Formula & Case & Functional & Remark & Free-surface segregation energy from an interstitial site in bulk NiAl (negative if bound) (solute on the NiAl fracture surface) [eV] \\
\hline
interstitial B at the NiAl(110)/Ta-terminated WC-type TaN(0001) interface & one solute atom per 1.51 nm², matched at 13:20 surface cells, rotated by 16.1°, TaN strained by 1.5% and -0.6% & r2SCAN meta-GGA & not checked against measurements; an idealized interface, with no sites tried inside the TaN; the host has moments that may be an artifact; the conductor would break within itself first & -2.33 \\